1. monoclinic SeTe2Zn3 in Cc: PET-MAD-S 1.6 (machine-learned potential) lowest optical phonon frequency at Γ (imaginary shown as negative) 48.00 cm^-1
2. Sn3Ge7C2 in Cm: PET-OMAD-S (machine-learned potential) (remark: doubtful: it relaxed to a cell whose proportions differ from the given one's by over 8%) lowest optical phonon frequency at Γ (imaginary shown as negative) 18.90 cm^-1
3. tetragonal As4BeGe2Hg in I-42m: PET-MAD-S 1.6 (machine-learned potential) lowest optical phonon frequency at Γ (imaginary shown as negative) 56.28 cm^-1
4. trigonal Nb5Ta4 in P-3m1: HSE06 hybrid DFT lowest optical phonon frequency at Γ (imaginary shown as negative) 36.79 cm^-1
5. orthorhombic Al2GaRh6Zn3 in Cmmm: PET-OMat-S (machine-learned potential) lowest optical phonon frequency at Γ (imaginary shown as negative) 94.05 cm^-1
6. tetragonal CrNi6Pb in P4/mmm: MACE-MPA-0 (machine-learned potential) lowest optical phonon frequency at Γ (imaginary shown as negative) 82.75 cm^-1
7. NbS2, sheet, +1% uniaxial strain in its plane, at right angles to a shortest lattice vector: GFN1-xTB (tight binding) lowest optical phonon frequency at Γ (imaginary shown as negative) 116.6 cm^-1
8. trigonal HfMgTi3Zr3 in P3m1: PET-MAD-S 1.6 (machine-learned potential) lowest optical phonon frequency at Γ (imaginary shown as negative) 48.62 cm^-1
9. trigonal BaHfO8V2 in P-3m1: vdW-DF-C09 lowest optical phonon frequency at Γ (imaginary shown as negative) -48.00 cm^-1
10. cubic SrB6 (strontium hexaboride) in Pm-3m: AM05 lowest optical phonon frequency at Γ (imaginary shown as negative) 156.9 cm^-1
11. triclinic C16H10ZnN4O2 in P-1: rVV10 lowest optical phonon frequency at Γ (imaginary shown as negative) -101.1 cm^-1
12. monoclinic AgAu2FrK2Sb2 in C2/m: PET-MAD-S 1.6+D3(BJ) (machine-learned potential) lowest optical phonon frequency at Γ (imaginary shown as negative) 35.78 cm^-1